CH<sub>4</sub> bound to the Ca atom in the +2% strained MgO(001) surface was studied in PBE-D3, where its distance d to the binding site equals 3.03 angstrom and its vacuum-level shift ΔE<sub>vac</sub> equals -0.19 eV.